When a free-standing 2D crystal of PbHfNP is calculated with LDA (remark: doubtful), the electron work function is 5.00 eV.

We ran PBEsol on a free-standing 2D crystal of HfSnSe$_{4}$ (keeping the TiSnSe$_{4}$ lattice) and found that its electron work function is 5.60 eV.

We ran r2SCAN on a free-standing 2D crystal of ZrTaMo$_{2}$Se$_{8}$ and found that its electron work function is 5.66 eV.

When a free-standing 2D crystal of ZnIn$_{2}$S$_{4}$ (+1.5% uniaxial strain along the shortest lattice vector) is calculated with TPSS (remark: doubtful), the electron work function is 6.46 eV.

When a free-standing 2D crystal of ZrTe$_{2}$ is calculated with r2SCAN (remark: doubtful), the electron work function is 4.93 eV.

We ran LDA on a sheet of ZrTaSe4 (+1.6% biaxial strain in its plane) and found that its electron work function is 5.21 eV.

We ran rev-vdW-DF2 on a free-standing 2D crystal of HfMo$_{2}$Se$_{5}$Te and found that its electron work function is 5.11 eV.

We ran PBEsol on a sheet of TaMoSe4 (-2.4% biaxial strain in its plane) and found that its electron work function is 5.42 eV.

When a free-standing 2D crystal of WMoO$_{6}$ (in-plane ε$_{xx}$ = ε$_{yy}$ = -0.8%) is calculated with PBEsol (remark: doubtful), the electron work function is 8.71 eV.

We ran PBE on a free-standing 2D crystal of TiSSe (remark: doubtful) and found that its electron work function is 5.47 eV.

When a sheet of C (+2% uniaxial strain in its plane, at right angles to a shortest lattice vector) is calculated with r2SCAN, the electron work function is 4.34 eV.

When a free-standing 2D crystal of IrRuCl$_{6}$ is calculated with PBEsol, the electron work function is 5.82 eV.

We ran PBE on a sheet of WTaTe4 (+0.75% biaxial strain in its plane) and found that its electron work function is 4.80 eV.

When a free-standing 2D crystal of GaSb (keeping the AlSb lattice) is calculated with LDA, the electron work function is 4.47 eV.

When a sheet of TaWS4 (-3% biaxial strain in its plane) is calculated with PBEsol, the electron work function is 5.82 eV.

We ran PBEsol on a free-standing 2D crystal of GeBiInTe$_{4}$ (remark: doubtful) and found that its electron work function is 5.02 eV.